When a neutral Co vacancy (site 5 of 6) in Co6NiGe4 (P3m1) (33-atom cell, from the pure elements) is calculated with DFT-r2SCAN (remark: doubtful), the formation energy is -0.18 eV.
When neutral O in an interstitial position (O_i) in CaCdI4 (C2/m) (relative to the pure elements, supercell of 36 atoms) is calculated with MACE-MPA-0+D3(BJ) (machine-learned potential), the formation energy is -0.94 eV.
When a neutral vacancy on the Si sublattice (V_Si) (next to 4 Hf, 1 Nb and 4 Si) in HfTiNbSi6 (Cm) (relative to the pure elements, supercell of 36 atoms) is calculated with r2SCAN+SOC (remark: doubtful: it includes the strain energy of another functional's geometry), the formation energy is 2.04 eV.
When a neutral vacancy on the Pt sublattice (V_Pt) in Pt2Te3 (R-3c) (supercell of 30 atoms, under tellurium-rich conditions) is calculated with DFT-PBEsol, the formation energy is -0.08 eV.
We ran rVV10 on neutral antisite Pt on the Te sublattice (Pt_Te) in PtSTe (C2/m) (relative to the pure elements, supercell of 36 atoms) and found that its formation energy is 1.16 eV.
When a neutral vacancy on the Pt sublattice (V_Pt) (6-fold site) in SrPt4B (P6/mmm) (relative to the pure elements, supercell of 36 atoms) is calculated with DFT-HSE06 (remark: doubtful: it includes the strain energy of another functional's geometry), the formation energy is 0.91 eV.
We ran SCAN+rVV10 on a neutral Rb-on-Ca antisite in Rb2CaMgBi2 (P-4m2) (24-atom cell, from the pure elements) (remark: doubtful: it includes the strain energy of another functional's geometry) and found that its formation energy is 2.49 eV.
We ran DFT-HSE06 on a neutral vacancy on the Zn sublattice (V_Zn) in AgCu3Zn4 (P4/mmm) (relative to the pure elements, supercell of 32 atoms) (remark: doubtful: it includes the strain energy of another functional's geometry) and found that its formation energy is 1.04 eV.